Relaxed structures from a DFT study of these cases:
- C on O's site with added H near the interface of amorphous Al2O3 on amorphous InGaZnO4
- C on O's site near the interface of amorphous Al2O3 on amorphous InGaZnO4

They can include metastable forms and reference structures, such as a clean host or a free molecule. Learned potentials proposed many of the starting structures, and made any amorphous part.

A periodic cell (Al52CGa20HIn20O157Zn20, charge +3), relaxed in r2SCAN:
271
Lattice="11 0 0 0 11 0 0 0 25.6374" pbc="T T T"
O 7.687 9.432 0.288
O 0.362 9.97 0.341
In 2.366 3.73 0.42
Ga 8.347 4.005 0.391
Zn 6.973 0.164 0.693
Zn 3.641 0.387 0.743
Ga 5.2 4.681 0.706
In 3.582 7.406 0.928
O 5.829 2.961 1.129
In 0.039 6.173 1.128
O 1.46 7.727 1.067
O 3.537 5.249 1.187
O 9.006 5.51 1.224
In 9.52 9.112 1.154
O 3.09 2.093 1.611
O 8.957 2.755 1.564
O 0.381 1.085 1.744
Zn 10.855 2.949 1.663
O 3.465 9.634 1.712
H 6.339 7.688 1.852
Zn 1.59 9.567 1.89
O 5.684 0.212 2.154
O 0.849 4.48 2.198
C 5.469 7.096 2.166
O 5.908 5.724 2.267
Ga 5.797 1.963 2.603
O 9.908 7.595 2.597
O 8.914 10.54 2.635
Ga 10.503 0.322 3.145
Zn 8.698 6.044 3.114
Ga 2.928 2.014 3.422
O 5.039 7.54 3.439
Zn 8.817 2.916 3.489
O 0.587 9.781 3.548
In 4.524 9.938 3.508
O 1.392 6.76 3.671
O 7.166 1.998 3.819
O 4.666 2.719 3.86
Zn 5.119 4.798 3.893
Ga 1.441 4.87 3.933
Ga 0.061 7.985 3.996
O 3.09 0.36 4.159
O 1.685 2.965 4.321
O 9.347 4.562 4.252
O 10.014 1.516 4.437
Zn 3.224 7.026 4.366
In 7.856 0.118 4.518
O 3.31 5.106 4.528
O 6.219 9.823 4.692
O 8.081 6.917 4.949
Zn 1.853 10.164 5.036
O 3.257 8.795 5.063
In 6.317 7.873 5.267
O 6.285 4.29 5.373
Ga 5.819 2.469 5.494
Zn 0.118 2.812 5.596
O 0.883 4.819 5.812
O 10.893 8.027 5.784
O 9.106 10.141 5.846
In 8.316 4.982 5.974
O 6.957 1.207 6.226
In 2.826 3.912 6.292
O 4.957 6.743 6.294
O 4.234 2.252 6.54
Zn 0.395 6.388 6.748
In 8.995 8.238 6.754
O 1.093 10.637 6.754
Zn 2.833 0.859 7.089
O 1.516 2.435 7.131
O 9.768 2.565 7.104
In 3.797 8.244 7.081
In 10.058 0.449 7.15
O 9.487 6.214 7.384
O 4.243 10.322 7.358
Zn 5.628 5.31 7.485
O 6.977 8.657 7.481
O 1.841 7.528 7.649
In 6.419 10.816 7.689
O 7.408 4.414 7.768
Ga 0.941 9.153 7.862
O 3.959 4.421 7.979
O 8.407 0.291 8.483
In 8.021 2.506 8.48
O 10.216 8.901 8.464
Ga 4.384 2.678 8.566
O 6.021 1.846 8.711
In 0.256 3.066 8.747
Zn 8.533 5.493 9.027
O 3.342 1.099 9.109
O 10.916 0.975 9.227
O 4.222 8.279 9.156
O 5.923 6.053 9.332
Ga 3.935 10.179 9.293
O 1.99 9.675 9.351
O 9.445 3.825 9.604
In 6.339 8.119 9.579
Zn 2.234 7.583 9.693
O 5.799 10.314 9.789
Zn 1.612 0.482 9.979
O 1.662 3.876 9.998
O 8.287 7.117 10.134
Ga 9.985 7.92 10.072
O 4.484 3.398 10.397
Ga 4.682 5.253 10.418
O 0.449 6.896 10.358
In 9.346 0.216 10.462
Zn 6.044 1.29 10.598
O 7.933 1.761 10.635
O 3.168 6.349 10.817
Ga 2.833 2.975 11.195
O 9.739 9.345 11.236
O 2.098 1.351 11.59
In 1.181 5.304 11.595
In 9.131 3.079 11.67
O 3.396 9.36 11.8
Zn 7.443 6.384 11.963
Ga 4.218 7.495 11.991
O 5.894 8.441 12.001
O 5.389 5.899 12.074
O 5.168 1.187 12.272
O 10.981 3.597 12.264
O 10.069 0.993 12.372
O 8.087 4.673 12.425
Zn 5 10.293 12.442
O 2.759 4.144 12.591
Ga 0.85 1.215 12.906
Ga 9.78 8.92 13.031
O 8.278 7.77 13.219
O 0.523 8.278 13.342
Ga 2.262 9.126 13.282
Zn 4.29 4.832 13.45
O 3.199 7.37 13.492
O 0.474 5.609 13.568
Ga 5.921 2.003 13.707
O 7.788 2.195 13.704
Ga 6.663 8.44 13.804
O 1.464 10.743 13.847
O 5.84 3.808 14.009
Al 7.689 4.088 14.045
Al 0.016 3.975 14.058
O 6.235 10.198 14.096
O 0.634 2.283 14.358
O 9.474 10.036 14.45
Al 0.596 6.983 14.567
In 9.34 1.165 14.73
O 9.366 3.817 14.819
O 7.384 5.585 15.043
O 3.02 9.234 15.11
O 5.663 7.605 15.226
O 4.044 5.677 15.332
Al 3.552 7.498 15.307
O 5.317 1.459 15.424
O 10.136 7.297 15.485
Al 1.831 10.438 15.61
O 1.888 6.753 15.697
Al 6.199 10.945 15.7
O 3 3.364 15.82
Al 5.74 5.695 15.823
O 0.623 4.241 15.898
Al 9.734 9.033 15.895
Al 8.607 6.529 15.964
Al 1.32 2.488 16.074
Al 2.356 5.025 16.058
O 7.874 0.339 16.174
O 2.18 0.977 16.304
O 8.115 8.29 16.266
Al 4.525 2.74 16.448
O 0.334 9.685 16.359
O 10.457 1.924 16.565
Al 9.782 3.657 16.64
O 5.662 4.103 16.807
O 5.478 9.768 16.795
Al 6.454 8.222 16.898
O 8.935 5.239 17.149
O 8.056 2.906 17.203
O 3.849 7.655 17.252
O 6.6 6.393 17.355
Al 7.246 4.421 17.572
Al 7.965 1.23 17.694
O 2.597 10.141 17.726
O 2.305 5.221 17.835
Al 4.076 9.314 17.762
O 4.214 1.896 18.012
O 1.5 2.599 18.034
Al 0.845 9.559 18.076
Al 2.515 1.037 18.161
Al 2.628 6.869 18.309
O 6.541 0.609 18.538
O 10.352 3.673 18.458
O 1.221 7.884 18.546
Al 10.827 1.871 18.601
O 6.724 8.511 18.664
O 10.152 9.152 18.746
O 0.717 0.215 18.765
O 9.268 0.961 18.819
Al 1.184 4.246 18.85
Al 7.201 6.812 19.113
O 7.439 4.8 19.296
Al 9.409 5.04 19.283
O 8.958 6.825 19.284
Al 5.329 1.65 19.363
Al 10.629 7.511 19.448
O 4.468 9.384 19.538
O 0.216 5.697 19.568
Al 6.335 10.005 19.664
Al 9.526 10.471 19.722
O 3.461 6.702 19.859
O 2.872 0.864 20.009
O 0.409 2.016 20.366
O 2.126 4.076 20.402
O 5.98 6.455 20.367
O 7.965 10.236 20.42
O 6.056 2.88 20.473
Al 1.117 0.303 20.573
Al 4.785 7.786 20.633
O 5.425 0.449 20.704
Al 6.191 4.712 20.817
O 2.019 9.668 20.888
Al 3.685 10.512 20.852
O 9.529 4.652 20.989
Al 2.978 5.489 21.061
O 10.883 7.617 21.213
O 10.457 10.57 21.189
O 6.093 8.882 21.302
Al 1.402 2.857 21.53
Al 10.997 5.705 21.588
Al 6.601 1.678 21.82
O 4.465 4.739 21.763
Al 1.567 8.161 21.816
O 1.729 6.281 22.029
O 3.665 8.017 22.036
Al 7.502 9.636 21.966
O 8.261 2.326 22.337
O 1.209 0.762 22.406
O 7.142 4.89 22.399
O 0.416 3.885 22.542
Al 8.797 4.139 22.458
O 2.831 2.583 22.679
O 3.861 10.856 22.683
O 6.893 0.085 22.836
Al 10.941 10.592 22.857
Al 4.257 3.51 23.014
O 5.633 2.408 23.131
O 9.899 5.773 23.145
O 8.473 8.822 23.191
Al 2.642 0.94 23.345
O 0.776 9.063 23.312
Al 5.332 10.739 23.626
Al 4.226 7.847 23.662
Al 9.357 7.286 23.771
Al 8.784 1.746 23.947
Al 6.585 5.688 23.877
O 5.563 9.033 24.103
O 10.143 0.582 24.175
Al 0.05 4.065 24.216
O 5.034 6.383 24.168
O 9.273 3.548 24.3
O 7.716 6.893 24.465
Al 7.202 8.565 24.526
O 2.874 8.177 24.713
O 4.242 3.565 24.818
O 2.199 0.56 24.976
Al 5.815 2.383 24.978
Al 1.074 8.504 25.01
O 5.117 0.677 25.1
O 7.508 1.659 25.14
O 6.732 4.444 25.144
O 0.983 5.188 25.161
O 10.334 7.73 25.183
O 0.586 2.658 25.312
Al 0.525 0.804 25.571

A periodic cell (Al52CGa20HIn20O157Zn20, charge +3), relaxed in r2SCAN:
271
Lattice="11 0 0 0 11 0 0 0 25.6374" pbc="T T T"
Ga 8.488 3.418 0.146
C 5.196 6.401 0.153
O 0.119 9.899 0.199
In 2.678 4.155 0.408
O 7.374 9.228 0.502
Zn 6.798 0.091 0.673
Zn 3.547 0.666 0.667
O 3.989 5.929 0.773
Ga 6.556 5.146 1.023
O 8.536 5.17 0.985
In 10.685 6.011 1.063
O 1.063 7.708 1.127
O 5.996 3.257 1.163
In 9.342 9.008 1.163
In 3.114 7.745 1.274
O 3.067 2.378 1.597
O 9.417 2.665 1.562
Zn 0.352 2.826 1.598
O 0.515 0.873 1.726
O 3.292 9.863 1.652
Zn 1.406 10.03 1.74
O 1.02 4.589 2.104
O 5.652 0.366 2.238
Ga 5.947 2.138 2.576
O 9.706 7.371 2.609
O 8.891 10.541 2.562
H 5.273 7.146 2.745
O 6.46 5.748 2.834
O 4.487 7.718 2.928
Ga 10.451 0.325 3.142
Ga 3.002 2.097 3.42
Zn 8.988 2.976 3.399
Zn 8.332 6.083 3.386
O 0.499 9.727 3.485
In 4.433 9.995 3.456
O 1.526 6.831 3.63
O 7.364 2.032 3.718
Ga 0.049 7.904 3.845
O 4.755 2.724 3.884
Ga 1.551 4.96 3.879
O 3.003 0.417 4.117
Zn 5.313 4.816 4.059
O 1.707 3.058 4.247
In 7.692 0.02 4.327
O 9.356 4.608 4.284
O 6.249 9.519 4.313
O 10.152 1.473 4.535
O 3.43 5.12 4.484
Zn 3.325 7.06 4.471
Zn 1.752 10.142 4.972
O 3.242 8.879 5.083
O 8.023 6.87 5.291
Zn 0.163 2.969 5.544
Ga 5.718 2.422 5.559
O 6.305 4.191 5.633
In 6.352 7.977 5.582
O 10.865 7.999 5.644
O 0.974 4.938 5.754
O 8.962 10.125 5.752
O 6.668 0.939 5.976
In 8.486 4.845 6.142
In 2.844 3.996 6.292
O 4.847 6.791 6.254
O 4.134 2.276 6.559
Zn 0.466 6.483 6.737
O 1.01 10.704 6.698
In 9.961 0.627 6.808
In 9.076 8.234 6.75
O 9.68 2.79 6.993
Zn 2.75 0.897 7.075
O 1.469 2.536 7.092
In 3.709 8.325 7.108
O 4.204 10.381 7.368
Zn 5.669 5.302 7.457
O 9.642 6.209 7.481
O 6.993 8.722 7.548
O 1.764 7.688 7.69
In 6.426 10.871 7.725
O 7.469 4.51 7.934
O 3.97 4.466 7.982
Ga 0.88 9.336 7.954
O 8.445 0.443 8.323
O 10.165 8.955 8.516
O 6.039 1.906 8.636
In 8.06 2.597 8.587
Ga 4.37 2.715 8.568
In 0.276 3.131 8.739
O 10.937 1.041 9.112
O 3.323 1.166 9.098
Zn 8.67 5.541 9.115
O 4.178 8.361 9.172
O 5.846 6.151 9.268
Ga 3.909 10.255 9.299
O 1.954 9.79 9.41
In 6.305 8.16 9.646
O 9.516 3.83 9.682
Zn 2.212 7.662 9.739
O 5.792 10.376 9.782
Zn 1.587 0.621 9.999
O 1.672 3.923 10.025
Ga 9.976 7.949 10.129
O 8.281 7.137 10.182
In 9.417 0.211 10.327
O 4.51 3.436 10.386
Ga 4.674 5.301 10.378
O 0.454 6.948 10.432
Zn 6.059 1.314 10.564
O 7.957 1.73 10.616
O 3.169 6.388 10.814
Ga 2.861 3.036 11.21
O 9.718 9.385 11.269
O 2.152 1.409 11.617
In 9.174 2.998 11.741
In 1.18 5.335 11.659
O 3.401 9.365 11.799
O 5.426 5.919 12.039
Zn 7.491 6.369 11.998
Ga 4.233 7.508 11.993
O 5.905 8.47 11.985
O 10.142 0.996 12.217
O 5.206 1.198 12.242
O 0.007 3.621 12.328
O 8.153 4.656 12.442
Zn 4.989 10.312 12.455
O 2.796 4.203 12.601
Ga 0.856 1.256 12.895
Ga 9.784 8.98 13.085
O 8.3 7.798 13.232
Ga 2.256 9.112 13.267
Zn 4.358 4.851 13.438
O 0.508 8.285 13.399
O 3.211 7.367 13.487
Ga 5.991 1.992 13.668
O 7.868 2.171 13.7
O 0.477 5.62 13.651
Ga 6.686 8.454 13.81
O 1.476 10.756 13.793
O 5.901 3.796 13.972
Al 0.005 3.985 14.125
Al 7.728 4.106 14.067
O 6.237 10.207 14.091
O 0.588 2.267 14.386
Al 0.589 7.003 14.645
O 9.49 10.039 14.557
In 9.322 1.14 14.872
O 9.362 3.808 14.898
O 7.416 5.618 15.041
O 3.052 9.252 15.072
O 5.679 7.628 15.228
O 4.088 5.694 15.308
Al 3.588 7.522 15.304
O 5.33 1.468 15.355
Al 1.861 10.459 15.538
O 10.162 7.287 15.623
O 3.004 3.366 15.74
O 1.932 6.768 15.719
Al 6.163 10.943 15.698
Al 5.777 5.737 15.832
O 0.641 4.228 15.976
Al 2.416 5.033 16.032
Al 8.605 6.523 16.05
Al 1.327 2.483 16.077
Al 9.771 9.031 16.052
O 7.81 0.325 16.249
O 2.181 0.974 16.277
O 8.119 8.292 16.304
O 0.423 9.703 16.329
Al 4.551 2.771 16.356
O 10.46 1.875 16.597
Al 9.74 3.583 16.719
O 5.687 4.126 16.75
O 5.482 9.77 16.813
Al 6.466 8.242 16.931
O 8.891 5.172 17.205
O 8.015 2.834 17.269
O 3.909 7.663 17.281
O 6.616 6.413 17.369
Al 7.219 4.36 17.611
O 2.691 10.173 17.735
Al 7.86 1.174 17.8
O 2.465 5.194 17.808
Al 4.135 9.306 17.847
O 4.232 1.932 17.866
O 1.499 2.569 18.045
Al 0.944 9.587 18.035
Al 2.583 1.037 18.109
Al 2.668 6.862 18.304
O 10.291 3.526 18.52
O 1.313 7.948 18.527
O 10.122 9.09 18.497
Al 10.835 1.779 18.645
O 6.43 0.558 18.65
Al 1.15 4.287 18.669
O 6.715 8.522 18.712
O 0.812 0.18 18.842
O 9.258 0.824 18.808
O 0.112 5.729 18.965
Al 7.172 6.809 19.142
Al 9.427 5.043 19.238
O 7.403 4.763 19.325
O 8.91 6.829 19.339
Al 10.659 7.439 19.263
Al 5.038 1.539 19.405
Al 9.432 10.276 19.632
O 4.518 9.354 19.652
Al 6.343 9.991 19.767
O 3.307 0.905 19.864
O 3.382 6.747 19.933
O 1.959 4.185 20.321
O 5.888 6.426 20.332
O 5.835 2.871 20.393
O 0.433 1.882 20.463
O 7.947 10.137 20.509
Al 0.935 0.15 20.724
Al 6.103 4.671 20.725
Al 4.768 7.773 20.737
O 5.549 0.387 20.885
O 2.086 9.708 20.904
Al 3.733 10.517 20.918
O 9.699 4.65 20.963
O 0.043 7.476 20.998
Al 2.902 5.492 21.08
O 10.409 10.303 21.062
Al 1.323 2.97 21.448
O 6.102 8.787 21.514
Al 6.484 1.749 21.691
O 4.353 4.678 21.782
Al 10.966 5.763 21.811
Al 1.601 8.108 21.784
O 3.607 7.992 22.124
Al 7.548 9.545 22.113
O 8.137 2.27 22.204
O 7.128 4.858 22.216
O 1.732 6.25 22.155
Al 8.795 4.099 22.393
O 2.679 2.378 22.511
O 0.968 0.379 22.554
O 0.494 3.99 22.582
O 3.849 10.848 22.746
Al 10.553 10.137 22.832
Al 4.104 3.324 22.913
O 8.974 8.971 22.974
O 7.054 0.021 23.108
O 5.545 2.304 23.088
O 9.695 5.906 23.09
Al 2.442 0.765 23.315
O 0.668 8.766 23.283
Al 8.427 1.298 23.699
Al 6.563 5.574 23.72
Al 5.331 10.786 23.718
Al 9.126 7.386 23.769
Al 4.012 7.895 23.792
O 9.905 0.394 24.082
O 9.36 3.457 24.094
Al 0.111 3.817 24.244
O 4.968 6.328 24.239
O 7.425 7.055 24.252
O 5.286 9.074 24.303
O 4.094 3.485 24.682
O 6.836 4.196 24.766
O 2.67 8.103 24.855
O 2.123 0.421 24.986
Al 5.782 2.639 24.974
Al 0.852 8.37 25.028
O 5.176 0.801 25.185
O 7.557 1.739 25.214
O 0.905 5.087 25.185
O 0.583 2.47 25.251
O 10.056 7.604 25.267
Al 6.363 8.075 25.3
Al 0.355 0.687 25.369

A periodic cell (Al52CGa20HIn20O157Zn20, net moment 1 μB), relaxed in r2SCAN:
271
Lattice="11 0 0 0 11 0 0 0 25.6374" pbc="T T T"
C 5.366 6.774 0.023
Ga 8.378 3.717 0.267
O 7.568 9.388 0.3
O 0.299 9.908 0.255
In 2.562 3.841 0.598
Zn 3.616 0.422 0.675
Zn 7.08 0.225 0.778
Ga 5.491 5.023 0.904
O 9.008 5.328 0.985
O 5.921 3.158 1.141
In 10.987 6.112 1.118
In 3.559 7.479 1.061
O 1.427 7.684 1.096
In 9.441 9.065 1.076
O 9.085 2.657 1.603
O 3.351 9.706 1.635
O 0.404 0.952 1.75
O 3.148 2.07 1.66
Zn 10.977 2.865 1.685
O 3.815 5.048 1.81
Zn 1.466 9.612 1.871
O 0.892 4.46 2.186
O 5.789 0.234 2.336
O 8.747 10.627 2.426
O 9.669 7.507 2.518
Ga 5.695 2.062 2.556
O 6.41 5.651 2.614
H 5.955 6.525 2.576
Zn 8.467 5.849 2.838
Ga 10.334 0.299 3.093
O 4.602 7.643 3.138
Ga 2.804 1.986 3.46
Zn 8.813 2.9 3.508
O 0.355 9.709 3.48
In 4.284 9.899 3.511
O 1.117 6.734 3.661
O 7.107 2.108 3.755
Zn 4.807 4.721 3.757
O 4.548 2.668 3.888
Ga 1.327 4.881 3.982
Ga 10.752 7.936 3.975
In 7.396 0.02 4.213
O 2.857 0.326 4.174
O 9.256 4.624 4.176
Zn 2.972 7.098 4.213
O 1.57 2.993 4.311
O 10.033 1.48 4.47
O 3.148 5.201 4.645
O 5.926 9.643 4.734
In 6.018 7.595 4.795
O 7.924 6.997 5.043
Zn 1.565 10.132 5.044
O 2.973 8.801 5.075
O 6.103 4.373 5.345
Ga 5.707 2.551 5.489
O 8.775 10.076 5.495
Zn 0.121 2.93 5.666
O 10.674 8.099 5.767
O 0.787 4.894 5.883
In 8.211 5.045 5.91
O 6.706 1.111 6.031
O 4.892 6.832 6.317
In 2.765 4.098 6.447
In 9.757 0.561 6.533
O 4.146 2.393 6.595
In 8.735 8.287 6.694
O 0.81 10.74 6.728
Zn 0.25 6.506 6.769
O 9.714 2.641 7.036
In 3.691 8.329 7.019
Zn 2.732 0.957 7.085
O 1.485 2.536 7.176
O 4.089 10.419 7.327
Zn 5.605 5.388 7.431
O 9.361 6.284 7.393
In 6.307 10.847 7.625
O 7.348 4.41 7.715
O 1.675 7.684 7.657
O 6.963 8.812 7.731
Ga 0.761 9.316 7.929
O 3.96 4.526 8.112
O 8.397 0.394 8.178
In 8.03 2.543 8.475
Ga 4.378 2.717 8.584
O 10.051 9.005 8.587
O 6.028 1.877 8.677
In 0.192 3.067 8.791
Zn 8.441 5.508 9.004
O 3.286 1.184 9.127
O 4.137 8.351 9.107
O 5.929 6.107 9.301
Ga 3.844 10.252 9.26
O 1.9 9.777 9.37
O 10.886 1.119 9.502
O 9.362 3.821 9.624
In 6.271 8.171 9.627
Zn 2.202 7.645 9.655
O 5.675 10.397 9.814
O 1.655 3.887 10.009
Zn 1.586 0.553 10.09
Ga 9.943 7.889 10.132
In 9.293 10.961 10.058
O 8.273 7.074 10.213
Ga 4.654 5.278 10.33
O 4.516 3.411 10.416
O 0.453 6.93 10.401
Zn 6.071 1.275 10.571
O 8.012 1.543 10.603
O 3.17 6.399 10.776
Ga 2.849 2.999 11.198
O 9.754 9.363 11.295
In 1.189 5.323 11.598
O 2.156 1.385 11.689
In 9.163 2.883 11.698
O 3.382 9.355 11.81
Zn 7.492 6.281 11.944
O 5.411 5.916 12.017
Ga 4.22 7.5 11.968
O 5.89 8.475 11.974
O 5.19 1.212 12.257
O 10.938 3.675 12.252
O 8.102 4.551 12.405
Zn 5.012 10.313 12.379
O 2.808 4.218 12.55
O 10.092 1.058 12.722
Ga 0.911 1.254 13.016
Ga 9.797 8.927 13.093
O 8.308 7.735 13.217
Ga 2.289 9.116 13.302
Zn 4.342 4.877 13.414
O 0.55 8.273 13.409
O 3.253 7.358 13.505
O 0.595 5.604 13.647
Ga 5.921 2.034 13.687
O 7.774 2.184 13.765
Ga 6.698 8.431 13.76
O 1.521 10.745 13.888
O 5.863 3.839 14.037
Al 0.06 3.986 14.04
Al 7.749 4.055 14.057
O 6.269 10.186 14.065
O 0.972 2.492 14.328
Al 0.666 6.984 14.639
O 9.496 9.935 14.584
In 9.314 1.072 14.758
O 9.443 3.797 14.838
O 7.479 5.567 15.051
O 3.124 9.241 15.099
O 5.747 7.599 15.223
O 4.128 5.695 15.336
Al 3.653 7.511 15.312
O 5.33 1.444 15.382
O 10.226 7.241 15.607
Al 1.945 10.444 15.615
Al 6.207 10.929 15.663
O 3.08 3.393 15.82
Al 5.83 5.678 15.813
O 1.985 6.781 15.751
Al 8.668 6.487 16.035
Al 9.84 8.978 16.047
Al 1.415 2.514 16.067
O 0.679 4.26 16.081
Al 2.459 5.045 16.068
O 7.849 0.312 16.217
O 2.255 0.99 16.302
Al 4.608 2.761 16.402
O 8.2 8.238 16.355
O 0.481 9.668 16.362
O 10.548 1.868 16.475
Al 9.847 3.577 16.657
O 5.751 4.099 16.785
O 5.555 9.753 16.795
Al 6.523 8.207 16.916
O 8.094 2.822 17.232
O 8.963 5.154 17.197
O 3.979 7.666 17.285
O 6.664 6.377 17.369
Al 7.3 4.34 17.608
O 2.748 10.167 17.717
Al 7.926 1.165 17.76
O 2.541 5.202 17.843
Al 4.205 9.312 17.831
O 4.302 1.932 17.923
Al 2.647 1.05 18.131
O 1.561 2.573 18.059
Al 1.002 9.579 18.066
Al 2.746 6.869 18.311
O 10.346 3.514 18.498
O 6.508 0.56 18.64
Al 10.909 1.791 18.636
O 1.39 7.945 18.559
O 10.206 9.091 18.554
Al 1.2 4.293 18.653
O 6.759 8.497 18.701
O 0.884 0.194 18.834
O 9.343 0.827 18.756
O 0.166 5.734 18.946
Al 7.234 6.789 19.131
Al 9.488 5.036 19.21
O 7.492 4.735 19.329
O 8.97 6.825 19.327
Al 10.717 7.437 19.277
Al 5.131 1.536 19.456
O 4.572 9.359 19.624
Al 9.515 10.312 19.642
Al 6.412 9.979 19.761
O 3.33 0.91 19.898
O 3.486 6.732 19.918
O 1.983 4.215 20.347
O 5.975 6.393 20.338
O 0.497 1.919 20.447
O 5.962 2.836 20.467
O 8.021 10.178 20.485
Al 1.03 0.194 20.708
Al 4.87 7.774 20.69
Al 6.202 4.643 20.775
O 5.583 0.37 20.858
O 9.789 4.689 20.945
O 2.134 9.729 20.885
Al 3.8 10.508 20.928
O 0.109 7.481 21.01
Al 2.99 5.495 21.073
O 10.484 10.383 21.07
O 6.225 8.783 21.428
Al 1.374 2.982 21.48
Al 6.612 1.667 21.799
O 4.431 4.684 21.785
Al 0.076 5.764 21.793
Al 1.672 8.151 21.782
O 3.694 8.084 22.036
O 1.828 6.275 22.144
Al 7.616 9.614 22.107
O 8.266 2.357 22.242
O 7.216 4.892 22.282
Al 8.901 4.182 22.395
O 1.058 0.47 22.52
O 2.751 2.458 22.558
O 0.504 3.97 22.622
O 3.908 10.894 22.752
Al 10.636 10.254 22.851
O 7.041 0.12 22.96
Al 4.175 3.398 22.989
O 9.076 9.089 22.973
O 5.599 2.342 23.127
O 9.83 5.915 23.094
O 0.739 8.852 23.25
Al 2.519 0.827 23.318
Al 9.344 7.469 23.718
Al 4.155 8.024 23.695
Al 5.414 10.874 23.719
Al 8.747 1.68 23.841
Al 6.683 5.691 23.772
O 5.072 6.49 24.102
O 7.635 7.152 24.104
O 10.059 0.515 24.165
O 9.399 3.482 24.177
O 5.463 9.156 24.171
Al 0.182 3.907 24.319
O 2.791 8.202 24.708
O 4.164 3.58 24.763
O 6.823 4.338 24.907
O 2.189 0.501 24.977
Al 5.832 2.582 24.99
Al 1.041 8.429 24.993
Al 6.607 8.194 25.146
O 5.228 0.795 25.225
O 7.581 1.818 25.177
O 1.095 5.114 25.209
O 10.294 7.667 25.212
O 0.652 2.563 25.37
Al 0.485 0.732 25.521
